DFT results

Calculations on the reaction RuF5(g) + 5/6 (CH3)2NNH2(g) → Ru(s) + 5/3 HCN(g) + 5 HF(g) with ωB97M(2) with measured sublimation enthalpies (remark: the same calculation in ωB97M-V missed its lab check) yield a reaction enthalpy at 298 K of -3.87 eV. With ωB97M-V//ωB97X-D3(BJ), we obtain for gaseous SiHBr (name: bromosilylene) a Si 3p share of the orbital emptied by vertical ionization of 35 %, a Br 4p share of the orbital emptied by vertical ionization of 27 %, a Si 3s share of the orbital emptied by vertical ionization of 21 %, a H 1s share of the orbital emptied by vertical ionization of 14 % and a root-mean-square radius of the orbital emptied by vertical ionization of 1.8 Å. Calculations on the reaction 2/3 Al(CH3)3(g) + MoO2Cl2(g) → Mo(s) + 2/3 AlCl3(g) + 2 CO(g) + 3 H2(g) with RPBE//rev-vdW-DF2 (remark: this method missed its lab check, putting depositions too far uphill) yield an electronic reaction energy of 2.85 eV, a reaction free energy with each gas at 1 bar (200 °C) of 0.00 eV, a reaction free energy with each gas at 1 bar (300 °C) of -0.48 eV and a reaction free energy with each gas at 1 bar (400 °C) of -0.95 eV. Calculations on single Sn atom on S-deficient freestanding monolayer 1H-WS2, two neighbouring S atoms removed from the top surface with rev-vdW-DF2 on r2SCAN+rVV10 geometries (remark: the same calculation in r2SCAN+rVV10 missed its lab check) yield a binding energy (at its deepest site, against the free atom, positive if bound) of 3.03 eV, an energy relative to the free atom (at the transition state for passing through) of 2.57 eV, an energy relative to an adatom on the pristine sheet (at its deepest site) of -2.00 eV and an energy relative to an adatom on the pristine sheet (at the transition state for passing through) of 3.60 eV. Calculations on gadolinium-doped Hf0.5Zr0.5O2, monoclinic P21/c polymorph, 12.5% cation-site substitution, 3.12% of O sites vacant as compensation (film constrained in plane to the (001) net of the polar phase, biaxially strained by +2%, own lowest-energy orientation, alloy modeled by one Hf14Zr14Gd4O62 SQS) with r2SCAN+rVV10 yield a mean Bader charge of Gd of 2.20 e, a mean Bader charge of Hf of 2.71 e, a mean Bader charge of Zr of 2.68 e and a mean Bader charge of O of -1.36 e. With r2SCAN+rVV10, we obtain for a Cl atom (in Cl3OW; bonded to W) of reacted WOCl4 (split into Cl3OW (on Al and Ru) and Cl (on Al and Ru)) on clean RuAl(110) surface (coverage 1.00 × 10¹⁴ cm⁻²) (remark: other products may be lower) a bond length Cl-W of 2.29 Å and a height above the adsorbate-free surface's top heavy atom of 3.9 Å. With r2SCAN-D4//ωB97X-D3(BJ), we obtain for the gas-phase dissociative electron attachment e⁻ + CuO2 → CuO⁻ + O (remark: not checked against measurements; the double hybrid and the other functionals disagree; a ground state's spin is unsure) a thermochemical threshold energy at 0 K of 1.59 eV. Calculations on a Zn atom (bonded to 4 O; 3.56 Å from the defect) at an O vacancy (charge 0; the missing O was bonded to 3 Ga; nearest metals Ga at 1.5 Å, Ga at 1.9 Å, Ga at 2.5 Å, Ga at 3.1 Å and Ga at 3.5 Å) in amorphous Ga-Zn oxide (Ga:Zn = 5:1) with LAK on r2SCAN geometries (remark: such values missed their lab check; a learned potential made the glass; the sign means little, as η is near 1) yield a quadrupole coupling C_Q of ⁶⁷Zn of -24.2 MHz. Calculations on the reaction Rh(CO)* → Rh* + CO* on Al/Rh-terminated RhAl(110) with optB88-vdW//rev-vdW-DF2 (remark: the same calculation in rev-vdW-DF2 missed its lab check) yield an activation barrier from the adsorbed reactant of 0.46 eV. With DFT-PBEsol, we obtain for the band of the wag of SH2 bonded to Zn (mixed with the bend of SH bonded to Zn; rock of SH2 bonded to Zn; the higher in wavenumber of 2 such; one mode per cell) on zinc-blende ZnS(110), with one H2S for each top Zn, a third of them split into SH and H (1.2 nm² cell) a harmonic wavenumber of 650 cm-1. With ωB97X-D3(BJ), we obtain for gaseous SnMe3(OCH2CF3) (name: trimethyl(2,2,2-trifluoroethoxo)tin) a Hirshfeld charge on the Sn atom of 0.58 e, a Hirshfeld charge on each methyl ligand of -0.10 e and a Hirshfeld charge on the 2,2,2-trifluoroethoxo ligand of -0.29 e. Calculations on the reaction Mo((CH3)3CNH)(NH2)* → Mo((CH3)3CNH2)(NH)* on Mo/N-terminated β-Mo2N(001) with harmonic transition-state theory on rev-vdW-DF2 (remark: this method missed its lab check on barriers; the program warned about an electronic state) yield a log10 of the forward rate constant in s⁻¹ (200 °C) of -7.3, a log10 of the forward rate constant in s⁻¹ (300 °C) of -3.6 and a log10 of the forward rate constant in s⁻¹ (400 °C) of -1.0. Calculations on one zinc atom incorporated on the tantalum sublattice of Al3Ta at 1.3 Å below the aluminum-terminated (110) face (Zn moves off-site on relaxation) with BEEF-vdW on rescaled rev-vdW-DF2 geometries (remark: the same calculation in rev-vdW-DF2 missed its lab check on pure metals) yield a substitution energy (Zn taken from solid Zn, Ta returned to solid Ta) of 1.38 eV and a segregation energy (from the like site 4.0 Å deep, negative if this site is favored) of -0.50 eV. With LAK on r2SCAN+rVV10 geometries, we obtain for substitutionally doped 2H-MoS2 (P63/mmc, Nb on Mo, site fraction 12.5%, N_Nb = 2.3×10²¹ cm⁻³) (ordered uncharged dopants in a bulk layered crystal, r2SCAN+rVV10-optimized lattice of the undoped material, spin-orbit effects ignored) (remark: the same calculation in HSE06 missed its lab check) an optical effective mass along c (undoped host with as many holes in rigid bands) of 1.14 m_e and an optical effective mass perpendicular to c (undoped host with as many holes in rigid bands) of 0.899 m_e. With r2SCAN+rVV10, we obtain for the reaction O-Hf(MeCp)2(OMe)* + H2O → O-Hf(MeCp)2(OH)* + MeOH (co-reactant's ligand exchange; following O-H* + Hf(MeCp)2Me(OMe) → O-Hf(MeCp)2(OMe)* + CH4; the grafted Hf is bonded to one O of the surface) on monoclinic HfO2(-111) ALD starting surface with 2.3 terminal hydroxyls and 2.3 bridging hydroxyls (OH) per nm² (1.31 nm² surface cell) a H-O distance at the transition state (a bond that the reaction forms) of 1.05 Å, a Hf-O distance at the transition state (a bond that the reaction forms) of 2.63 Å, a O-H distance at the transition state (a bond that the reaction breaks) of 1.37 Å, a Hf-O distance at the transition state (a bond that the reaction breaks, shorter of two) of 2.27 Å, a Hf-O distance at the transition state (a bond that the reaction breaks, longer of two) of 4.29 Å and a lower bound on the transition state's imaginary frequency of 54 cm-1. Calculations on GaCl3 adsorbed on amorphous InGaZnO4 with 6.9 OH per nm² (coverage 0.86 per nm², reacted: split into GaCl2 (on O) and Cl (on Zn), 1 Ga-Cl bond opened) with RPBE-D3//r2SCAN+rVV10 (remark: not checked against measurements; one small patch, and a learned potential made the glass; counts from the monomer, though the vapour can be largely dimers; the surface is metastable, as it has a lower form; other products may be lower) yield a reactive adsorption energy from the gas (negative if exothermic) of -2.06 eV. With r2SCAN+rVV10, we obtain for the (001) surface of antipolar orthorhombic (Pbca) ZrO2 (long axis a, with water at a chemical potential of -1.0 eV from a free molecule's energy at 0 K, lowest termination found) (remark: not checked against measurements) a water coverage of 9.4 H2O per nm². Calculations on Al2O3 (R-3c) (corundum-type structure, in shear on (0001) along [2-1-10], other stresses relaxed) with DFT-r2SCAN (remark: not checked against measurements) yield an engineering shear strain at the peak stress of 17.5 %. Calculations on the reaction SiF2N(CH3)2* → SiFN(CH3)2* + F* on Si-terminated C54-TiSi2(111) with harmonic transition-state theory on RPBE//rev-vdW-DF2 yield a log10 of the forward rate constant in s⁻¹ (200 °C) of 6.5, a log10 of the forward rate constant in s⁻¹ (300 °C) of 7.8, a log10 of the forward rate constant in s⁻¹ (400 °C) of 8.7 and a log10 of the backward rate constant in s⁻¹ (300 °C, per site at unit coverages) of 13.0. With DFT (LDA), we obtain for wurtzite AlN with Be on 18.8% of the cation sites and compensating vacancies on 6.25% of the N sites (fully relaxed, single Al39Be9N45 SQS) (remark: the same calculation in r2SCAN+rVV10 missed its lab check) an electromechanical coupling kt² of 8.1 %. With DFT-r2SCAN, we obtain for near-interface C_Si in SiO2/4H-SiC (polar faces) (0.8 Å into the 4H-SiC from interface 1, the Si face, (0001), of 4H-SiC against SiO2, at a site bonded to 3 C + 1 O, Fermi level at the VBM of 4H-SiC, against graphite and Si) (remark: one site in one model; not converged with the cell's size; not checked against measurements) a formation energy (charge -2) of 9.89 eV. With HSE06 on r2SCAN geometries, we obtain for a Zn atom (bonded to 4 O; to 5 O without the defect; 2.27 Å from the defect) at an O vacancy (charge 0; the missing O was bonded to 2 In, 1 Ga and 1 Zn; nearest metals Ga at 1.6 Å, In at 1.8 Å, Zn at 2.3 Å, In at 2.7 Å and In at 3.5 Å) in amorphous In-Ga-Zn oxide (In:Ga:Zn = 5:1:6) (remark: such values missed their lab check; a learned potential made the glass) a quadrupole coupling C_Q of ⁶⁷Zn of 42.2 MHz. Calculations on the gas-phase reaction InH2(NEtMe) → InH(NEtMe) + H with a collision-limit estimate on ωB97M(2)//PBE0-D3(BJ) (remark: not checked against measurements) yield a log10 of an upper bound on the high-pressure rate constant in s⁻¹ (200 °C) of -16.5, a log10 of an upper bound on the high-pressure rate constant in s⁻¹ (300 °C) of -10.7 and a log10 of an upper bound on the high-pressure rate constant in s⁻¹ (400 °C) of -6.6. Calculations on SiHF(ads) → SiF(ads) + H(ads) on NiSi(111) with mixed Ni/Si termination with optB88-vdW//rev-vdW-DF2 (remark: not checked against measurements) yield a reaction energy (each species adsorbed separately) of -0.66 eV. Calculations on an O atom (bonded to 1 In, 1 Ga and 2 Zn; 3.08 Å from the defect) at interstitial H (charge -1; as H on metal; nearest metals Zn at 1.7 Å, Ga at 1.7 Å, Zn at 2.8 Å, Zn at 2.9 Å and Ga at 3.1 Å) in amorphous In-Ga-Zn oxide (In:Ga:Zn = 5:1:3) with HSE06 on r2SCAN geometries (remark: such values missed their lab check; a learned potential made the glass; usually not the lowest form at this charge; includes a lasting rearrangement of the glass) yield a quadrupole coupling C_Q of ¹⁷O of 2.32 MHz. Calculations on a free-standing [100] nanowire (d = 1.64 nm) of tetragonal tantalum monoarsenide (TaAs) (I41md) (42 atoms/cell, cell formula Ta21As21) with RPBE on rescaled r2SCAN geometries (remark: partly reconstructed from the ideal cut; functionals differ widely on its moments; its moments gain little, and may vanish with more k-points) yield a density of states at the Fermi level of 0.508 states/(eV atom). Calculations on an orthorhombic (Pca2_1) Hf0.5Zr0.5O2(111) ferroelectric capacitor with Ru(0001) electrodes at zero bias (6 cation planes thick, ordered alloy, hcp Ru strained to fit the film, abrupt single-domain model, polarization counted from cubic fluorite, with 1 O removed for each outermost cation at its top interface, polarized toward the top interface) with LDA on r2SCAN+rVV10 geometries (remark: not checked against measurements) yield an out-of-plane electric field in the film (negative if it opposes the polarization) of -1.6 MV/cm. Calculations on the etch step *AlBr + *Br → AlBr2(g) (the Al is an adatom, and takes Br from the terrace) on Al(111) with 3.6 Br per nm² on its terrace (1.10 nm² cell) with rev-vdW-DF2//r2SCAN+rVV10 (remark: not checked against measurements; another form of the site takes a further ligand with no barrier; the open-shell product is less sure) yield a reaction energy (to the separated products) of 1.88 eV. Calculations on SiCl3OC(CH3)(CHC(CH3)(O)) adsorbed on Ru/Si-terminated CsCl-type RuSi(110) with rev-vdW-DF2 (remark: this method missed its lab check; a lower, chelated state may have been missed) yield an adsorption energy (negative if bound) of -1.19 eV and a formation energy (against CH4(g), H2O(g), SiH4(g), HCl(g) and H2(g)) of 1.32 eV. Calculations on a pair of neutral F and Lu atoms in vacuum (zero of energy at infinitely separated atoms, lowest electronic state obtained) with scalar-relativistic ωB97M-V (remark: not checked against measurements) yield an interaction energy (1.1 Å apart) of 31.03 eV, an interaction energy (1.2 Å apart) of 16.51 eV, an interaction energy (1.3 Å apart) of 7.052 eV, an interaction energy (1.4 Å apart) of 0.926 eV, an interaction energy (1.5 Å apart) of -2.940 eV and an interaction energy (1.6 Å apart) of -5.271 eV. Calculations on the reaction IrCp(CO)2* + O* → Ir(cyclo[CCHCHCHCH])(CO)2* + OH* on Ir(211) with RPBE//rev-vdW-DF2 (remark: this method puts whole depositions too far uphill; a pose with a barely broken bond is lower) yield a reaction energy (each species adsorbed separately) of -0.53 eV. Calculations on a V_{Ti} center in hexagonal pentatitanium trisilicide (Ti5Si3) (P63/mcm) (Ti 4d site) with RPBE + defect scattering theory (remark: not checked against measurements; only the initial slope, as a whole at.% may add far less) yield a residual resistivity in the dilute limit (averaged over directions) of 103 μΩ cm per at.%.